Within r2SCAN meta-GGA, an O atom (bonded to 3 In and 1 Ga; 3.45 Å from the defect) at an O vacancy with one H 2.6 Å away (charge -1; as H on metal; the missing O was bonded to 2 In and 2 Zn; the metals nearest to the vacant site are Zn at 1.6 Å, In at 1.9 Å, In at 2.1 Å, Zn at 2.5 Å and Zn at 3.5 Å) in non-crystalline In–Ga–Zn oxide with [In]:[Ga]:[Zn] = 2:1:1 (remark: such values missed their lab check; a learned potential made the glass; metals trap two of the electrons, and in HSE06 such forms are almost never as stable as charge +1) is found to have a C_Q (e²qQ/h) of ¹⁷O of -3.79 MHz and a quadrupole asymmetry parameter η of 0.19. Within G0W0@ωB97X-D3(BJ)//ωB97X-D3(BJ), gaseous Cr(C2Me2)(CO)4 (name: (2-butyne)tetracarbonylchromium) (remark: not checked against measurements) is found to have an electron binding energy of occupied level 19, numbered downward from the highest with degenerate levels taken together of 19.2 eV, an electron binding energy of occupied level 20, numbered downward from the highest with degenerate levels taken together of 22.0 eV, an electron binding energy of occupied level 21, numbered downward from the highest with degenerate levels taken together of 23.9 eV, an electron binding energy of occupied level 22, numbered downward from the highest with degenerate levels taken together of 25.3 eV and an electron binding energy of occupied level 23, numbered downward from the highest with degenerate levels taken together of 34.3 eV.